| formula | symmetry | theory | formation energy [eV atom⁻¹] |
|---|---|---|---|
| NbOSc3 | Pm-3m, No. 221 | r2SCAN meta-GGA | -1.16 |
| MgZr8 | Cmcm, No. 63 | DFT (PBEsol) | 0.03 |